Calculated properties

crystal & space group & system & method & remark & surface energy [J/m2] & measured \\
\hline
SnSi3C4 & P3m1 & (11-20) surface, 8.1 Å film & PBE+D3 & doubtful: it includes the strain energy of another functional's geometry & 2.2 & - \\
CdZn & P-6m2, No. 187 & (11-20) surface plane, 5.8 Å thick & PW91 & doubtful: it includes the strain energy of another functional's geometry & 0.4 & - \\
tetragonal tungsten disilicide & I4/mmm, No. 139 & (001) surface plane, 11.7 Å thick & DFT-PBEsol & - & 2.8 & - \\
ZrTiGe2Si2 & C2, No. 5 & (100) surface plane, 10.9 Å thick & DFT-PBEsol & - & 1.7 & - \\
Pt3Au2Cu & C2/m, No. 12 & (100) surface plane, 17.3 Å thick & PET-MAD-S 1.6 (machine-learned potential) & - & 1.6 & - \\
ScAlN2 & P-6m2, No. 187 & (11-20) surface plane, 5.2 Å thick & DFT (LDA) & - & 1.7 & - \\
YScN2 & P4/mmm, No. 123 & (110) surface plane, 21.3 Å thick & DFT-PBE & - & 0.9 & - \\
MoCrSi2 & P21 & (001) surface, 14.1 Å film & DFT (LDA) & doubtful: it includes the strain energy of another functional's geometry & 2.6 & - \\
Li3N (lithium nitride) & P6/mmm, No. 191 & (10-10) surface plane, 12.5 Å thick & PET-MAD-S 1.6 (machine-learned potential) & - & 0.5 & - \\
anatase hafnia & - & (110) surface plane, 7.1 Å thick & DFT (LDA) & doubtful: it includes the strain energy of another functional's geometry & 2.0 & - \\
hcp lead & - & (0001) surface plane, 11.7 Å thick & DFT-PBEsol & - & 0.3 & Pb (Fm-3m): mean surface energy = 0.62 J/m² (high temperature, near melting point) \\
NaLiAl2O4 & C2/m, No. 12 & (010) surface plane, 7.1 Å thick & DFT-PBEsol & - & 1.8 & - \\